{"compound": "monoclinic Pb4SnSSe4", "space_group": "C2/m", "system": "(110) surface, thickness t = 8.1 Å", "method": "r2SCAN+SOC", "CBM depth below vacuum [eV]": 3.80}
{"compound": "triclinic C3NH5Br", "space_group": "P-1", "system": "atomically thin sheet, 2L", "method": "r2SCAN+D3(BJ)", "CBM depth below vacuum [eV]": 2.90}
{"compound": "orthorhombic BaSrSi", "space_group": "Pnma", "system": "(100) surface, thickness t = 12.6 Å", "method": "DFT-r2SCAN", "CBM depth below vacuum [eV]": 1.50}
{"compound": "trigonal RbLiRuF6", "space_group": "P312", "system": "(11-20) surface, thickness t = 7.9 Å", "method": "DFT-r2SCAN", "CBM depth below vacuum [eV]": 6.05}
{"compound": "orthorhombic RhAsS", "space_group": "Pca2_1", "system": "(010) surface, thickness t = 17.3 Å", "method": "revTPSS", "CBM depth below vacuum [eV]": 4.59}
{"compound": "rhombohedral ZnS2C2O6F6", "space_group": "R-3", "system": "atomically thin sheet, 2L", "method": "HSEsol", "CBM depth below vacuum [eV]": 1.16}
{"compound": "BaHfAs2", "space_group": "P63/mmc", "system": "(11-20) surface, 8.0 Å film", "method": "DFT-PBEsol", "CBM depth below vacuum [eV]": 3.19}
{"compound": "AgOF", "system": "(010)-oriented slab, with a thickness of about 10 Å, orientation given in the ordered crystal's own axes", "method": "DFT-HSE06", "remark": "doubtful: this k-mesh is coarse for a metal", "CBM depth below vacuum [eV]": 5.61}
{"compound": "Hf3Zr2Se10", "system": "atomically thin sheet", "method": "DFT-PBEsol", "CBM depth below vacuum [eV]": 5.13}
{"compound": "monoclinic Pb3SeTe2", "space_group": "C2/c", "system": "(010) surface, thickness t = 6.7 Å", "method": "HISS", "CBM depth below vacuum [eV]": 4.40}
{"compound": "orthorhombic Ag2BiSbSe4", "space_group": "Imma", "system": "(110) surface, thickness t = 5.7 Å", "method": "DFT-r2SCAN", "CBM depth below vacuum [eV]": 3.51}
{"compound": "Pb4SnS5", "space_group": "C2/m", "system": "(010) surface, 8.3 Å film", "method": "N12-SX", "CBM depth below vacuum [eV]": 2.85}
{"compound": "monoclinic Ba2Ag2S2Se", "space_group": "C2/m", "system": "(001) surface, thickness t = 11.9 Å", "method": "DFT-PBEsol", "CBM depth below vacuum [eV]": 3.05}
{"compound": "RbAgO2", "space_group": "C2/c", "system": "(100) surface, 16.3 Å film", "method": "r2SCAN+D3(BJ)", "CBM depth below vacuum [eV]": 4.50}
{"compound": "orthorhombic Cd2HgS2Se", "space_group": "Imm2", "system": "(010) surface, thickness t = 4.2 Å", "method": "rev-vdW-DF2", "CBM depth below vacuum [eV]": 4.11}
{"compound": "monoclinic BiSb2GaSe6", "space_group": "Cm", "system": "atomically thin sheet, 2L", "method": "rVV10", "remark": "doubtful", "CBM depth below vacuum [eV]": 5.12}
{"compound": "Mg2ZnO3", "space_group": "Cmc21", "system": "(110) surface, 9.8 Å film", "method": "DFT-PBEsol", "CBM depth below vacuum [eV]": 3.46}
{"compound": "rhombohedral CdHg2Zn2Te5", "space_group": "R3m", "system": "(010) surface, thickness t = 4.5 Å", "method": "DFT-PBEsol", "CBM depth below vacuum [eV]": 3.46}
{"compound": "monoclinic Ba2CaAg2S4", "space_group": "C2/m", "system": "(010) surface, thickness t = 8.1 Å", "method": "HSE12", "CBM depth below vacuum [eV]": 2.41}
{"compound": "KGeF3", "system": "(100)-oriented slab, with a thickness of about 14 Å, orientation given in the ordered crystal's own axes", "method": "DFT-r2SCAN", "CBM depth below vacuum [eV]": 1.42}
{"compound": "rhombohedral Ca2AuO2Br", "space_group": "R-3m", "system": "(11-20) surface, thickness t = 7.5 Å", "method": "MGGAC", "CBM depth below vacuum [eV]": 1.60}
{"compound": "monoclinic CsAuTe2Se", "space_group": "C2/c", "system": "(001) surface, thickness t = 11.4 Å", "method": "EV93", "CBM depth below vacuum [eV]": 3.19}
{"compound": "tetragonal ZnAl2Se4 (zinc aluminum selenide)", "space_group": "I-42m", "system": "(101) surface, thickness t = 4.9 Å", "method": "BLYP", "CBM depth below vacuum [eV]": 4.48}
{"compound": "tetragonal BeCdO2", "space_group": "I-42d", "system": "(110) surface, thickness t = 4.9 Å", "method": "optB86b-vdW", "CBM depth below vacuum [eV]": 4.02}
{"compound": "monoclinic K2PbSeTe", "space_group": "P2_1/m", "system": "(010) surface, thickness t = 9.0 Å", "method": "PBEsol+D3", "CBM depth below vacuum [eV]": 2.01}
{"compound": "monoclinic PdTeO3", "space_group": "P2_1/m", "system": "atomically thin sheet, 1L", "method": "DFT-r2SCAN", "CBM depth below vacuum [eV]": 3.43}
{"compound": "hexagonal CaHgO2", "space_group": "P6_3/mmc", "system": "(11-20) surface, thickness t = 8.9 Å", "method": "DFT (LDA)", "CBM depth below vacuum [eV]": 2.99}
{"compound": "monoclinic HfSn2S6", "space_group": "C2/m", "system": "atomically thin sheet, 2L", "method": "r2SCAN+D3(BJ)", "CBM depth below vacuum [eV]": 5.56}
{"compound": "orthorhombic InAl2NP2", "space_group": "Imm2", "system": "(100) surface, thickness t = 5.6 Å", "method": "DFT-PBEsol", "CBM depth below vacuum [eV]": 4.56}
{"compound": "tetragonal BaCa3Se4", "space_group": "P4/mmm", "system": "(110) surface, thickness t = 15.3 Å", "method": "DFT-r2SCAN", "CBM depth below vacuum [eV]": 2.14}
{"compound": "monoclinic Li3Tl2Br5", "space_group": "C2/m", "system": "(010) surface, thickness t = 6.3 Å", "method": "DFT (LDA)", "CBM depth below vacuum [eV]": 3.11}
{"compound": "orthorhombic Cd2HgTe3", "space_group": "Pmn2_1", "system": "(100) surface, thickness t = 9.2 Å", "method": "DFT-PBEsol", "CBM depth below vacuum [eV]": 4.03}